1. MoP (P-6m2), free-standing 1.21 nm diameter [2-1-10] nanowire, 26 atoms per repeat, as Mo13P13, in a competing spin state with moments of up to 0.27 μB that sum to 0.63 μB: PBEsol on rescaled r²SCAN geometries (remark: functionals differ widely on its moments) energy per 26-atom cell above the magnetic state with local moments of up to 0.12 μB totaling 0.36 μB 0.004 eV